Calculated properties

## gas-phase reaction SnH2(NCMe) → SnH2 + MeCN, NCMe: acetonitrile
a collision-limit estimate on ωB97M-V//PBE0-D3(BJ) results
remark: not checked against measurements
log10 of an upper bound on the high-pressure rate constant in s⁻¹ (200 °C): 10.1
log10 of an upper bound on the high-pressure rate constant in s⁻¹ (300 °C): 11.2
log10 of an upper bound on the high-pressure rate constant in s⁻¹ (400 °C): 11.9

## cubic Laves phase SrPd2 (Fd-3m), r2SCAN structure
LAK results
mean Fermi velocity: 5.41 ×10⁵ m/s

## am-In2O3, In atom (bonded to 6 O; 3.81 Å from the defect) at an O vacancy holding one H (charge +1; as H on metal; the missing O was bonded to 3 In; nearest metals In at 2.2 Å, In at 2.2 Å, In at 2.3 Å, In at 3.8 Å and In at 3.8 Å)
LAK on r2SCAN geometries results
remark: such values missed their lab check, which had only other elements; a learned potential made the glass
quadrupole coupling C_Q of ¹¹⁵In: 163 MHz

## non-crystalline In-Ga oxide of metal composition In:Ga = 2:1, In atom (bonded to 4 O; 3.40 Å from the defect) at an O vacancy holding two H (charge 0; as two H on metals; the missing O was bonded to 3 In and 1 Ga; nearest metals Ga at 1.9 Å, In at 2.2 Å, In at 2.3 Å, In at 2.5 Å and In at 3.4 Å)
r²SCAN results
remark: such values missed their lab check, which had only other elements; a learned potential made the glass
quadrupole coupling C_Q of ¹¹⁵In: 114 MHz
field-gradient asymmetry η: 0.83

## an isolated pair of neutral H and K atoms, lowest electronic state found, head-on collision, by centre-of-mass energy
scalar-relativistic Hartree-Fock results
remark: not checked against measurements
distance of closest approach (at 1 eV): 1.581 Å
distance of closest approach (at 3 eV): 1.371 Å
distance of closest approach (at 10 eV): 1.001 Å
distance of closest approach (at 30 eV): 0.682 Å
distance of closest approach (at 100 eV): 0.4458 Å
distance of closest approach (at 300 eV): 0.2668 Å

## interstitial B at the Σ3 (112)[1-10] symmetric tilt grain boundary in fluorite CoSi2, one solute atom per 1.04 nm²
RPBE results
remark: not checked against measurements; the fracture surfaces are metastable
Rice-Wang change in the work of separation per solute atom (negative if embrittling) (solute at its most stable site on either fracture surface): -0.36 eV

## N at the Σ3 CSL twist boundary on the (110) plane of bcc Mo, 1.19 at/nm² of solute
r²SCAN results
remark: this method missed its lab check
segregation energy from its most stable site in bulk Mo (negative if bound) (most stable site): -1.38 eV

## InGaZnO4 quenched into the amorphous state at 270 K ps⁻¹, O atom (bonded to 2 In, 1 Ga and 1 Zn; 2.52 Å from the defect) at interstitial H (charge -1; as H on metal; nearest metals Zn at 1.6 Å, In at 1.8 Å, Ga at 2.5 Å, Zn at 3.0 Å and In at 3.2 Å)
LAK on r2SCAN geometries results
remark: such values missed their lab check; a learned potential made the glass; usually not the lowest form at this charge
quadrupole coupling C_Q of ¹⁷O: -2.11 MHz

## aqueous oxidation of the Si-H bond of Si(OSiH3)3-H (a cluster model of silicon's native oxide) by HOCl, stepwise oxidation mechanism, 3 additional explicit waters, etchant concentration 1 mol/L
ωB97M-V/C-PCM//B3LYP-D4 results
remark: this method missed its lab check
Gibbs energy barrier at 25 °C (largest rise from the reactants or any minimum reached first): 133.4 kJ/mol
log10 of the Eyring rate per bond in s⁻¹ (25 °C, 1 mol/L of etchant): -10.6

## uncovered Ru(0001) surface, reaction NH2* → NH* + H* (ligand's decomposition on a metal; following NH3 → NH2* + H), periodic surface cell, 1.01 nm²
r2SCAN+rVV10 results
Bader charge of the reacting N atom at the transition state: -1.06 e
Bader charge of the reacting H atom at the transition state: 0.11 e

## amorphous Al2O3 with 7.2 OH per nm², reaction O-H* + Mo(NtBu)2(NMe2)2 → O-Mo(NtBu)2(NMe2)* + HNMe2 (Mo(NtBu)2(NMe2)2 = bis(tert-butylimido)bis(dimethylamido)molybdenum) at a full inhibitor layer of bis(dimethylamino)dimethylsilane (bound by SiMe2(NMe2)2 + H* → SiC4H12N* + C2H7N; 1.8 per nm²), less one molecule per cell,, 1.11 nm² cell, gas at 10 Pa
transition-state theory on r2SCAN+rVV10 results
remark: not checked against measurements; crowded by its periodic images; from a constrained structure, not a true saddle; one patch of a glass that a learned potential made; the slab has a lower form; the top may be a constrained point on the way into the layer; with estimated vibrations
Arrhenius activation energy of the reaction from the adsorbed state (250 °C): 0.69 eV
log10 of the prefactor of the reaction from the adsorbed state in s⁻¹ (250 °C): 12.1
log10 of the rate constant of the reaction from the adsorbed state in s⁻¹ (250 °C): 5.5

## trigonal Te (P3121), substitutional F
HSE06 results
remark: this method missed its lab check
highest stable charge: 1 e
lowest stable charge: -1 e